| crystal | space group | system | functional | remark | result |
|---|---|---|---|---|---|
| InTe | Fm-3m | -2% uniaxial strain along [111] | N12 | - | wavenumber of the lowest-lying optical phonon at the Brillouin zone centre (negative if imaginary) 73.80 cm⁻¹ |
| Ir1 Ni1 Pt1 V1 | Pmmm | - | DFT-PBEsol | - | VRH Poisson's ratio 0.289; longitudinal sound speed in the polycrystalline material 5.481 km s⁻¹; polycrystalline shear wave velocity 2.986 km s⁻¹; Debye characteristic temperature from elastic data 421.5 K |
| Na2 O2 Pd1 | Cmc2<sub>1</sub> | - | r2SCAN0 | - | V/N 13 Å³/atom |
| Mg2CdZnO4 | R-3m | - | DFT (LDA) | - | bulk modulus B<sub>0</sub> 179 GPa |
| Cd3 Se1 Te5 Zn3 | P3m1 | +3% uniaxial strain along [0001] | DFT-PBEsol | doubtful: the gap is so narrow that the bands may be crossed or inverted | theoretical lowest direct bandgap 0.120 eV |
| C5 Ge1 Si5 Sn1 | P3m1 | at 5 GPa | DFT-PBEsol | - | theoretical electronic band gap 0.0 eV |
| Ag2 At6 Cu1 Li3 | P31m | - | PET-MAD-S 1.6 (machine-learned potential) | - | V/N 36 Å³/atom |
| As1 Cs1 K2 O4 | I-42m | - | r2SCAN+D4 | doubtful | reciprocal of the direction-averaged inverse hole effective mass 3.528 m_0 |
| O6 Pt2 Zr1 | P-31m | - | BLYP | without LO-TO splitting | ω<sub>max</sub>(Γ) 683 cm⁻¹ |
| Al2 Ga1 Pt1 Sr2 | P-6m2 | - | hybrid DFT (HSE06) | - | density of electronic states g(E) within roughly 0.2 eV on either side of the Fermi level 0.637 states/eV per atom |
| c-BAs | - | -0.8% uniaxial strain along [110] | DFT (r2SCAN) | - | strain energy per atom 0.920 meV atom⁻¹; axial stress under uniaxial loading (tensile positive) -2.628 GPa |
| Ga1 Pt2 Sc1 | P4/mmm | - | HSE12 | - | Debye characteristic temperature from elastic data 285.6 K |